Calculated properties

formula & system & method & remark & Hirshfeld charge on Cr [e] & Hirshfeld charge q(CO) of each carbonyl ligand [e] & Hirshfeld charge on the N₂ ligand [e] & Hirshfeld spin population on the Cr atom & Hirshfeld-integrated spin density on each CO fragment & Hirshfeld spin population on the dinitrogen ligand \\
\hline
gaseous Cr(CO)4(N2)⁺ & quartet, cation of: tetracarbonyl(dinitrogen)chromium & ωB97X-D3(BJ) & a ground state's spin is unsure & 0.39 & 0.11 & 0.16 & 2.76 & 0.04 & 0.07 \\